Computed values

MACE-MPA-0 (machine-learned potential) predicts that Al₂Ga₂SbAs₃ (#156) has a wavenumber of the lowest-lying optical phonon at the Brillouin zone centre (negative if imaginary) of 45.60 1/cm.
MACE-MPA-0 (machine-learned potential) predicts that Au₃KS₂ (#166) has a wavenumber of the lowest-lying optical phonon at the Brillouin zone centre (negative if imaginary) of 47.29 1/cm.
r2SCAN+D3(BJ) gives AsFI₂ (#8) a wavenumber of the lowest-lying optical phonon at the Brillouin zone centre (negative if imaginary) of 22.27 1/cm.
EAM (force field) gives PdNi₅ (#123) a wavenumber of the lowest-lying optical phonon at the Brillouin zone centre (negative if imaginary) of 89.49 1/cm.
AM05 predicts that BiBaK (#189) has a wavenumber of the lowest-lying optical phonon at the Brillouin zone centre (negative if imaginary) of 36.62 1/cm.
DFT-r2SCAN predicts that GaCo₆Fe₅ (#65) has a wavenumber of the lowest-lying optical phonon at the Brillouin zone centre (negative if imaginary) of 138.3 1/cm.
r2SCAN+D3(BJ) gives C₃H₆N₆O₅ (#14) (at 1.5 GPa) a wavenumber of the lowest-lying optical phonon at the Brillouin zone centre (negative if imaginary) of 40.11 1/cm.
PET-OMAD-S (machine-learned potential) predicts that In₄BP₅ (#160) has a wavenumber of the lowest-lying optical phonon at the Brillouin zone centre (negative if imaginary) of 39.33 1/cm.
DFT (LDA) gives BiNa₂Cs (#225) a wavenumber of the lowest-lying optical phonon at the Brillouin zone centre (negative if imaginary) of 56.58 1/cm.
DFT-r2SCAN gives Sr₂SiO₄ (#139) a wavenumber of the lowest-lying optical phonon at the Brillouin zone centre (negative if imaginary) of 149.8 1/cm.
PET-OMAD-S (machine-learned potential) gives Ga₄MgLa (#191) a wavenumber of the lowest-lying optical phonon at the Brillouin zone centre (negative if imaginary) of 26.16 1/cm.
MACE-MPA-0 (machine-learned potential) gives NiCo₄RhRu₂ (#123) a wavenumber of the lowest-lying optical phonon at the Brillouin zone centre (negative if imaginary) of 115.8 1/cm.
Stillinger-Weber (force field) predicts that Zn₃HgSe₃Te (#160) has a wavenumber of the lowest-lying optical phonon at the Brillouin zone centre (negative if imaginary) of 36.22 1/cm.
PET-MAD-S 1.6 (machine-learned potential) predicts that YTaIr2Sb2 (Pmn21) has a wavenumber of the lowest-lying optical phonon at the Brillouin zone centre (negative if imaginary) of 58.69 1/cm.
MACE-MPA-0+D3(BJ) (machine-learned potential) predicts that C18H8N4O2 (C2/m) (at 1 GPa) (remark: doubtful: it relaxed to a cell whose proportions differ from the given one's by over 8%) has a wavenumber of the lowest-lying optical phonon at the Brillouin zone centre (negative if imaginary) of 47.95 1/cm.
r2SCAN+D3(BJ) gives C₁₄H₄S₁₂ (#2) a wavenumber of the lowest-lying optical phonon at the Brillouin zone centre (negative if imaginary) of 47.40 1/cm.
PET-OMat-S (machine-learned potential) gives Pb₅SnS₃Te₃ (#8) a wavenumber of the lowest-lying optical phonon at the Brillouin zone centre (negative if imaginary) of -30.11 1/cm.
r2SCAN+D3(BJ) gives CH₃SiNO (#62) (at 6 GPa) a wavenumber of the lowest-lying optical phonon at the Brillouin zone centre (negative if imaginary) of 92.26 1/cm.
MACE-MPA-0 (machine-learned potential) predicts that CsSmO2 (R-3m) has a wavenumber of the lowest-lying optical phonon at the Brillouin zone centre (negative if imaginary) of 40.16 1/cm.
DFT-PBEsol predicts that CuAsTe₃ (#36) has a wavenumber of the lowest-lying optical phonon at the Brillouin zone centre (negative if imaginary) of 17.69 1/cm.
MACE-MPA-0 (machine-learned potential) predicts that BiInHg₂Sr (#12) has a wavenumber of the lowest-lying optical phonon at the Brillouin zone centre (negative if imaginary) of 23.78 1/cm.
DFT-r2SCAN predicts that Al₃AgEu (#107) has a wavenumber of the lowest-lying optical phonon at the Brillouin zone centre (negative if imaginary) of 87.17 1/cm.
PET-OMat-S (machine-learned potential) gives LaPt4ZnGa2 (R-3m) a wavenumber of the lowest-lying optical phonon at the Brillouin zone centre (negative if imaginary) of 52.37 1/cm.
DFT-PBEsol gives AuBa₂Se₂Br (#166) a wavenumber of the lowest-lying optical phonon at the Brillouin zone centre (negative if imaginary) of 36.03 1/cm.
DFT (LDA) gives UAu2 (P6/mmm) (remark: not the ground state) a wavenumber of the lowest-lying optical phonon at the Brillouin zone centre (negative if imaginary) of 70.83 1/cm.
PET-MAD-S 1.6 (machine-learned potential) predicts that TlAg₈ (#139) has a wavenumber of the lowest-lying optical phonon at the Brillouin zone centre (negative if imaginary) of 64.49 1/cm.
MACE-MPA-0 (machine-learned potential) gives Pb2SnHf3O9 (P4/mmm) a wavenumber of the lowest-lying optical phonon at the Brillouin zone centre (negative if imaginary) of -138.3 1/cm.
DFT-PBEsol predicts that GaB₂NSb₂ (#156) has a wavenumber of the lowest-lying optical phonon at the Brillouin zone centre (negative if imaginary) of 69.83 1/cm.
DFT-PBEsol predicts that Cu₃Mo₄YO₁₂ (#204) has a wavenumber of the lowest-lying optical phonon at the Brillouin zone centre (negative if imaginary) of 29.65 1/cm.
DFT-PBEsol predicts that B6As5Sb (Pm) has a wavenumber of the lowest-lying optical phonon at the Brillouin zone centre (negative if imaginary) of 103.1 1/cm.
PET-MAD-S 1.6 (machine-learned potential) predicts that Ta2Pt3 (Cmcm) has a wavenumber of the lowest-lying optical phonon at the Brillouin zone centre (negative if imaginary) of 70.46 1/cm.
HSE12s predicts that VCu₃SSe₃ (#160) has a wavenumber of the lowest-lying optical phonon at the Brillouin zone centre (negative if imaginary) of 68.56 1/cm.